methylated a-SiO<sub>2</sub> (SiOCH model) with 2.8 Si-CH<sub>3</sub> and 1.4 OH per nm², reaction C3H9Si* + H2 → C3H10Si + H* at a full inhibitor layer of (dimethylamino)trimethylsilane (bound by SiMe3(NMe2) + H* → SiC3H9* + C2H7N; 0.7 per nm²), in-plane cell area 1.45 nm² / optB88-vdW//r2SCAN+rVV10 (remark: r2SCAN+rVV10 missed its lab check on layers' densities and losses; one patch of a glass that a learned potential made; the slab may have a lower form) / activation energy from the adsorbed state 2.59 eV / transition-state energy relative to the separated reactants 2.53 eV / ΔE<sub>r</sub> for forming the adsorbed products from the non-interacting reactants 0.88 eV / ΔE<sub>rxn</sub> (separated reactants → separated products) 1.50 eV / energy required to desorb the gaseous product 0.63 eV